{"compound": "LuScSi", "space_group": "I4/mmm, tetragonal", "system": "-2% biaxial strain in the (001) plane", "method": "LAK", "DOS within ~0.2 eV of EF [states/eV per atom]": 0.941}
{"compound": "VAu2", "space_group": "Cmcm, orthorhombic", "system": "+3.6% biaxial strain in the (010) plane", "method": "optB86b-vdW", "DOS within ~0.4 eV of EF [states/eV per atom]": 0.955, "maximum local spin moment [μ_B]": 1.932}
{"compound": "SrMgAuSi2", "space_group": "I-4m2, tetragonal", "method": "r2SCAN+rVV10", "calculated E_gap [eV]": 0.00}
{"compound": "Cs2Ag3I2Br3", "space_group": "C2/m, monoclinic", "method": "HSE06 hybrid DFT", "calculated E_gap [eV]": 3.49}
{"compound": "Cu4CoSi2S7", "space_group": "C2, monoclinic", "method": "GW (G₀W₀@r2SCAN)", "remark": "not the ground state", "calculated E_gap [eV]": 1.44}
{"compound": "LuCuO2", "space_group": "R-3m, rhombohedral", "method": "MACE-MPA-0 (machine-learned potential)", "remark": "without LO-TO splitting", "maximum zone-center phonon frequency (no LO-TO splitting) [cm-1]": 624}
{"compound": "HfGeO4", "space_group": "I-4m2, tetragonal", "method": "mBJ", "calculated E_gap [eV]": 4.67}
{"compound": "FePtAl", "space_group": "P63/mmc, hexagonal", "method": "MACE-MPA-0 (machine-learned potential)", "remark": "without LO-TO splitting", "maximum zone-center phonon frequency (no LO-TO splitting) [cm-1]": 311}